| Compound | Space group | Case | Theory | Frequency at which the normalised accumulated lattice thermal conductivity for 100 nm crystallites reaches 50% [1/cm] | Frequency at which the normalised accumulated lattice thermal conductivity for 100 nm crystallites reaches 90% [1/cm] |
|---|---|---|---|---|---|
| AgSnO(PO4) | C2/c | at 600 K | r2SCAN | 100 | 511 |
| tetragonal SnCaS2F | P4/nmm, #129 | at 600 K | r2SCAN+rVV10 | 100 | 229 |
| τ7-Al3Fe2Si3 | - | at 600 K | r2SCAN | 59 | 233 |
| orthorhombic AuCuS | Cmcm, #63 | at 300 K | r2SCAN | 37 | 159 |
| tetragonal In3AgSb2Te2 | P-4m2, #115 | at 300 K | r2SCAN+rVV10 | 39 | 82 |
| orthorhombic PtBa3Se2 | Immm, #71 | at 600 K | r2SCAN+rVV10 | 45 | 96 |
| monoclinic CuY2B4O10 | P2_1/c, #14 | at 300 K | r2SCAN | 104 | 419 |
| orthorhombic Cd2HgSeS2 | Cmc2_1, #36 | at 300 K | r2SCAN+rVV10 | 49 | 99 |
| monoclinic CoSrP2O7 | P2_1/c, #14 | at 600 K | r2SCAN+U | 60 | 182 |
| hexagonal Sn2Ca6Ge | P-62m, #189 | at 600 K | r2SCAN | 47 | 132 |
| trigonal CdSb2O6 | P-31m, #162 | at 600 K | r2SCAN | 83 | 318 |
| monoclinic RuNiSe4 | P2_1/c, #14 | at 600 K | r2SCAN | 91 | 154 |
| Hf5Ge3 | P63/mcm | at 600 K | r2SCAN | 64 | 156 |
| orthorhombic MgCaSrAsP | Cmc2_1, #36 | at 600 K | r2SCAN+rVV10 | 59 | 180 |
| BaB2S4 | Cc | at 300 K | r2SCAN | 51 | 347 |
| Zn2HfO4 | C2/m | at 300 K | r2SCAN | 77 | 230 |